HISS gives Ca4MgTe4S (Immm) (remark: doubtful: the cell and its end members may not have kept one structure) an enthalpy of mixing ΔH_mix from the Immm end members Ca4MgS5 and Ca4MgTe5 of 34.86 meV per atom. HISS gives Ca4 Mg1 S2 Te3 (Imm2) (remark: doubtful: the cell and its end members may not have kept one structure) an enthalpy of mixing ΔH_mix from the Immm end members Ca4MgS5 and Ca4MgTe5 of 62.52 meV per atom.